Simulation summary

HSE06 run on N_O near the a-Al2O3/a-InGaZn4O7 interface, a-Al2O3 side, 2.3 Å from interface 1, site with 4 Al nearest neighbors (remark: one site in one model) finished: spin-only total magnetic moment of the supercell, charge state +4 = 1 μB, nearest-neighbor distance of the N atom, to O, charge state +4 = 1.301 angstrom, intrinsic atomic orbital (IAO) partial charge of N in charge state +4 = 0.15 e, peak single-atom spin from Hirshfeld population analysis, on N, in the +4 charge state = 0.54 μB
harmonic transition-state theory on RPBE//rev-vdW-DF2 run on the reaction Ir(CH2CHCH2)3* → Ir(CH2CHCH2)2(CH2CCH2)* + H* on Ir(211) precovered with 7.7 O per nm², 1.82 nm² cell (remark: may be too fast, as any rise to the separated fragments isn't counted) finished: log10 of the forward rate coefficient in s⁻¹ at 200 °C = -23.1, log10 of the forward rate coefficient in s⁻¹ at 300 °C = -17.0, log10 of the forward rate coefficient in s⁻¹ at 400 °C = -12.7, log₁₀ of the reaction probability per gas-surface collision at 300 °C, without blocking by the layer = -36.3
r2SCAN run on 3C-SiC, point defect Mg(C), +1 charge state, spin 1/2, Mg relaxed to an interstitial-like position next to its vacated site (remark: rough, as its electronic state depends on the k-points) finished: interatomic distance from Mg to its 3rd nearest Si among the neighbours of Mg and of its original site = 2.30 angstrom, stretching constant k(Mg–Si) for the 3rd nearest Si among atoms neighboring Mg or its starting site = 10.4 eV/Å², Mg–Si distance (4th nearest Si among the neighbors of Mg and of its original site) = 2.96 angstrom, Mg–Si bond-stretching force constant (4th closest Si atom among the neighbours of Mg and of its original site) = 0.9 eV/Å²
CCSD(T)//ωB97X-D3(BJ) run on gas-phase dissociative electron attachment e⁻ + SrCp2 → SrCp⁻ + Cp (remark: not checked against measurements) finished: thermodynamic energy threshold E_thr at 0 K = 2.97 eV
HSE06 run on cubic Sc2O3 (space group Ia-3), point defect N(O), M_tot = 1 μ_B at q = +2, M_tot = 0 μ_B at q = +1 (remark: such energies were too low in their lab check) finished: vertical optical emission energy, conduction band to defect, charge +2 before capture = 2.52 eV, vertical excitation energy from the defect level to the CBM, initial charge state +1 = 5.19 eV, vertical optical emission energy, defect to valence band, charge +1 before capture = 0.52 eV, E_opt (vertical), hole photoionization to the valence band from charge +2 = 3.19 eV
r2SCAN run on MoN (space group Pnma), platinum impurity atoms dissolved, chemical potentials bounded by the elemental phases or spontaneous vacancy formation, competing compounds not considered (remark: not checked against measurements; the perfect host can distort, which makes this less sure; this route is in doubt) finished: equilibrium interstitial diffusion activation energy Q in the Mo-rich limit, measured from its lowest-energy site = 6.93 eV, equilibrium interstitial diffusion activation energy Q in the N-rich limit, measured from its lowest-energy site = 7.95 eV
PBEsol run on Ru(0001) (clean), band of the skeletal bend at N bonded to two C and Ta (mixed with the Ta-N stretch of N bonded to two C and Ta; rock of CH3 bonded to N; one mode per cell) at the reacting site after the step Ta(NMe2)5 → Ta(NMe2)4* + NMe2*, 1.0 nm² supercell (remark: such values missed their lab check in r2SCAN+rVV10; another conformer than in r2SCAN+rVV10; the product may have lower forms) finished: harmonic frequency ω = 510 cm^-1
r2SCAN+rVV10 run on bare HfO2(-111) (monoclinic), reaction SiH3(NSi2H6) → SiH3* + NSi2H6* (dissociative adsorption), 1.31 nm² surface cell finished: d_Si–O (newly formed bond, final state) = 1.65 angstrom, d_N–Hf (newly formed bond, final state) = 2.15 angstrom
detailed balance with unit sticking on rev-vdW-DF2 run on CH3N(CH3)CH2C(CH3)O on Al-terminated NiAl(100) (remark: this method missed its lab check on binding energies) finished: desorption rate constant at 200 °C, log10(k/s⁻¹) = -14.8, desorption rate constant at 300 °C, log10(k/s⁻¹) = -8.6, desorption rate constant at 400 °C, log10(k/s⁻¹) = -4.4
r2SCAN run on TiSi2 (space group Fddd), unsupported (010) film with a thickness of 1.24 nm, made, 18-atomic-layer slab, a shortest and c longest, Si termination on both sides, each cut 0.72 Å above the next Ti plane, ordered F overlayer adsorbed on the top side at a coverage of 4.9 atoms nm⁻² finished: density of states at the Fermi energy per conductor atom = 0.387 states/(eV atom)
rev-vdW-DF2 run on reaction MoCl4* + Si* → MoCl3* + SiCl* on Si-terminated tetragonal MoSi2(112) precovered with 16.9 Si per nm², 1.24 nm² surface supercell (remark: the layer has a lower arrangement that the search missed; the surface itself rearranges; the layer rearranges into a lower form than its reference) finished: breaking Mo-Cl bond distance at the TS = 2.60 angstrom, dTS(Cl-Si), forming bond = 2.75 angstrom, transition-state imaginary-mode wavenumber with immobile slab atoms, sign dropped = 85 cm^-1, net adsorbate charge at the transition state from Bader analysis = -0.86 e, ZPE(TS) − ZPE(reactant state) = -0.02 eV
HISS run on α-Al2O3 (space group R-3c), interstitial Pt, net spin 1 μB at charge +3 and 0 μB at charge +2 (remark: the same atoms are lower as another defect) finished: mass-weighted atomic displacement between the relaxed +3 and +2 charge states = 2.06 amu^½ Å, ΔR_max between charge states +3 and +2 = 0.20 angstrom